DFT results

| crystal | functional | remark | q at E_F = E_VBM + E_g/2 [e] | maximum stable charge state [e] | most negative thermodynamically stable charge [e] |
|---|---|---|---|---|---|
| Co adsorbed on free-standing single-layer 2H-WSe2 | dielectric-dependent range-separated hybrid r²SCAN | a charge is only barely stable | 1 | 1 | -1 |